DFT results

DFT-HSE06 run on single oxygen vacancy co-decorated with H and F near the amorphous SiO2/amorphous InGaZnO4 heterointerface, 0.3 Å into the amorphous SiO2 from interface 1 (remark: one site in one model; shallow levels aren't counted) finished: Fermi-level-independent charge state in the band gap of amorphous InGaZnO4 = 2 e